Formula, Symmetry, Method, Remark, Energy of mixing from ScHfCu2 and ScHfAg2 in the P4/mmm structure [meV/atom]
Ag3CuHf2Sc2, I4mm, revPBE, doubtful: it includes the strain energy of another functional's geometry, 13.64